DFT results

| compound | symmetry | functional | result |
|---|---|---|---|
| Cs2Th(PO4)2 | I4_1/amd | r²SCAN | mean atoms-in-molecules (AIM) basin volume for Cs 34.4 Å^3; mean atoms-in-molecules (AIM) basin volume for Th 17.4 Å^3; mean atoms-in-molecules (AIM) basin volume for P 2.8 Å^3; mean atoms-in-molecules (AIM) basin volume for O 16.4 Å^3 |
| ordered Hf2In0.5Al0.5C | P-3m1 | r²SCAN | real part ε1 of the complex permittivity for 633 nm light 3.0; imaginary permittivity ε″ at 633 nm 18 |
| Y2Ga2Si | C2/m | r²SCAN | G 50.8 GPa; E-modulus 126 GPa; transverse contraction ratio 0.24; crystal density 5.38 g/cc; inverse volume compressibility 80.0 GPa; elastic anisotropy (universal index) 0.73 |
| rhombohedral KNbO3 | R3m | r²SCAN | valence-band separation Ev1 − Ev2 0.02 eV |